Q: What does r2SCAN give for the (11-20) surface of RbTlI2 in R3m (14.7 Å film)?
A: The electron affinity is 1.97 eV.

Task: estimate the HSE06+D3 result for a 2D sheet of InSbSe in Cm (1 layer) (remark: doubtful).
Answer: electron affinity 3.59 eV

Task: estimate the r2SCAN result for a NaKRbSb(10-10) slab in P-3m1 (4.9 Å film).
Answer: electron affinity 1.30 eV

Task: estimate the r2SCAN result for a 2D sheet of W2S2SeTe in Cm (1 layer) (remark: doubtful).
Answer: electron affinity 3.95 eV

Q: What does HSE06 give for a fergusonite NbDyO4(010) slab (10.9 Å film) (remark: doubtful: the k-points may have missed a band edge, or a crossing of bands)?
A: The electron affinity is 3.20 eV.

Q: What does HSE06+D3(BJ) give for a 2D sheet of HgSnSe2 in R3m (1 layer) (remark: doubtful)?
A: The electron affinity is 4.25 eV.

Q: What does LDA give for a GaIn2Sb3(010) slab in Imm2 (6.8 Å film)?
A: The electron affinity is 4.58 eV.

Task: estimate the HISS result for a pyrite-type GeN2(001) slab (11.7 Å film).
Answer: electron affinity 2.89 eV